DFT results

With HSE06+D3(BJ), we obtain for MoS4Te2W2 (space group Cm) (uniaxial strain ε = -2% along [010]) a computed band gap of 1.26 eV.

In the lab, unstrained Ag2CO3 (monoclinic, P21/m) shows a band gap of 2.5 eV. Calculations on Ag2CO3 (silver carbonate) (space group P21/m) (uniaxial strain ε = -1.5% along [100]) with DD-r2SCANH yield a computed band gap of 2.52 eV.

Calculations on AsB2In2P5 (space group I-4m2) with DFT-PBEsol (remark: without LO-TO splitting) yield a top zone-centre optical mode of 685 cm⁻¹.

With mTASK, we obtain for AlGaS2Se (space group Cmc21) (under biaxial strain of -1.6% in the (010) plane) (remark: doubtful) an effective mass of electrons of 0.40 m₀.

Calculations on GaNiSe2 (space group Pmm2) with DFT-PBEsol yield a V/N of 20.6 Å^3/atom.

With PET-MAD-S 1.6+D3(BJ) (machine-learned potential), we obtain for C22H14N2 (space group P21/c) a lowest q = 0 optical phonon frequency ν_opt (minus sign if imaginary) of 35.32 cm⁻¹.

Calculations on 1T-silicon ditelluride with DFT (LDA) yield a R at 589 nm of 37.62 %, an index of refraction at 589 nm of 2.736, an imaginary part of the refractive index at 589 nm of 1.893, an index of refraction at 193 nm of 1.395 and an imaginary part of the refractive index at 193 nm of 2.459.

Calculations on Al3Cu2Ni (space group P4mm) with DFT-PBEsol yield a near-Fermi-level density of states (DOS, window half-width ≈ 0.2 eV) of 0.169 states/eV per atom.

Calculations on Ni7V (space group I4/mmm) with WC yield a near-Fermi-level density of states (DOS, window half-width ≈ 0.2 eV) of 1.272 states/eV per atom.

With SCAN+rVV10, we obtain for B3In2N5 (space group I-4m2) (remark: doubtful) a harmonic average of the effective mass of holes over crystal directions of 0.493 m₀.

Calculations on Cu2HgPbS2Te2 (space group Fmm2) with hybrid DFT (HSE06) yield a near-Fermi-level density of states (DOS, window half-width ≈ 0.2 eV) of 0.126 states/eV per atom.

With mBEEF, we obtain for CCuNS (space group P63mc) (uniaxial strain ε = -1.5% along [11-20]) (remark: doubtful) an effective mass of electrons of 0.87 m₀.

Calculations on As2GaIn3P2 (space group C2) with PBEsol0 (remark: doubtful: it includes the strain energy of another functional's geometry) yield a ΔE vs. Amm2 order of 1.484 meV per atom.

Calculations on F3O3TeTl3 (space group R3) with DFT (LDA) yield a harmonic average of the effective mass of holes over crystal directions of 1.880 m₀.

Experimentally, Ga2La (P6/mmm) has a band gap of 0 eV (a metal, no gap). Calculations on Ga2La (space group Fd-3m) with hybrid DFT (HSE06) yield a computed band gap of 0.00 eV.

Calculations on CdGa2Sc4Zn (space group P4/mmm) with vdW-DF (remark: doubtful: it includes the strain energy of another functional's geometry) yield a ΔEf of -0.46 eV atom⁻¹.

With DFT-PBEsol, we obtain for Ni2TaZn (space group P4/mmm) a bulk elastic modulus of 194 GPa.

Calculations on MnAl (manganese aluminum) (space group Pm-3m) (under biaxial strain of +0.8% in the (001) plane) with LDA (VWN) yield a computed band gap of 0.00 eV.

With PET-OMat-S (machine-learned potential), we obtain for Ag3Zn8 (space group C2/m) a bulk elastic modulus of 79 GPa.

Calculations on Ga2Al3N5 (space group Imm2) with CHGNet 0.3.0 (machine-learned potential) yield a V/N of 11.1 Å^3/atom.

With LAK, we obtain for Nb2SSe (space group Cm) a near-Fermi-level density of states (DOS, window half-width ≈ 0.4 eV) of 0.596 states/eV per atom.

Calculations on Pt2CuGa (space group P4/mmm) with DFT-PBEsol (remark: doubtful) yield an avg. Fermi velocity vF of 5.183 10⁵ m/s.

With DFT-PBEsol, we obtain for Zn5HgS6 (space group P1) a harmonic average of the effective mass of holes over crystal directions of 0.470 m₀ and a median optical transition energy E_med of 4.885 eV.

Calculations on La2LiMgRh2Si4 (space group C222) with DFT-PBEsol yield a near-Fermi-level density of states (DOS, window half-width ≈ 0.2 eV) of 0.632 states/eV per atom.

With hybrid DFT (HSE06), we obtain for Ni3Sb2 (space group Ibam) a near-Fermi-level density of states (DOS, window half-width ≈ 0.2 eV) of 0.333 states/eV per atom.

Calculations on Pt2ScZn2 (space group P4/mmm) with DFT-PBEsol (remark: without LO-TO splitting) yield a top zone-centre optical mode of 240 cm⁻¹.

Calculations on TeBr4 (space group I41/amd) with rev-vdW-DF2 yield a V/N of 33.9 Å^3/atom.

With DFT (r2SCAN), we obtain for Al4CoNi3 (space group P4/mmm) a V/N of 11.7 Å^3/atom.

Calculations on Sr2CaBi2 (space group Cmc21) with DFT (r2SCAN) (remark: doubtful: it relaxed to a cell whose proportions differ from the given one's by over 8%) yield a lowest q = 0 optical phonon frequency ν_opt (minus sign if imaginary) of 42.83 cm⁻¹.

Calculations on CeWO4 (space group C2/c) with CHGNet 0.3.0 (machine-learned potential) (remark: without LO-TO splitting) yield a top zone-centre optical mode of 465 cm⁻¹.

In experiments on Y (P63/mmc), the band gap is 0 eV (α, a metal, no gap). With hybrid DFT (HSE06), we obtain for hcp Y (space group P63/mmc) a computed band gap of 0.00 eV.

With hybrid DFT (HSE06), we obtain for PbV5 (space group Cmmm) a near-Fermi-level density of states (DOS, window half-width ≈ 0.2 eV) of 0.548 states/eV per atom, a GH of 77.89 GPa, a Hill-averaged Young's modulus of 204.1 GPa, an isotropic Poisson ratio (VRH) of 0.310, a polycrystalline P-wave velocity of 5.689 km s⁻¹ and a transverse elastic wave velocity in the polycrystal of 2.984 km s⁻¹.